Simulation summary

Calculations on wurtzite AlN with Y on 50% of the cation sites (stress-free, one quasi-random Al24Y24N48 cell) with r2SCAN meta-GGA (remark: the same calculation in r2SCAN+rVV10 missed its lab check) yield an electromechanical coupling coefficient k_t² of 20.7 %.